DFT results

r2SCAN meta-GGA gives LiCrTe2 (Pnnm) a D_calc of 5.75 g/cm3, an E_compound − E_competing phases of 90 meV/atom, an E_coh of 3.06 eV/atom and a Fermi-level density of states of 0.24 per eV per atom. HSE06+D3 gives matlockite-type strontium fluoride chloride a theoretical band gap E_g of 7.30 eV. HSEsol predicts that RbTl4Br2Cl3 (Immm) has a theoretical E_g (direct) of 3.17 eV, a D_calc of 5.69 g/cm3 and an E_compound − E_competing phases of 2 meV/atom. G0W0@r2SCAN gives KB2F7 (Pca21) (start: r²SCAN) a minimum direct band gap E_g (G0W0 on r2SCAN) of 14.10 eV and an energy difference between the lowest direct and fundamental quasiparticle gaps (G₀W₀, r²SCAN starting point) of 0.01 eV.